Compound & Symmetry & System & Functional & Calculated smallest direct gap [eV] \\
\hline
K2AgCoH6 (11-20) surface & No. 164 & film 8.4 angstroms in thickness & HISS & 3.387 \\
Ga4AlP4Sb & Cm & (010) surface, 7.9 Å film & DFT-PBEsol & 1.194 \\
CsF2 (001) surface & No. 139 & film 14.2 angstroms in thickness & DFT-r2SCAN & 0.630 \\
BaAgBiTe3 (010) surface & No. 11 & film 9.0 angstroms in thickness & DFT-HSE06 & 1.682 \\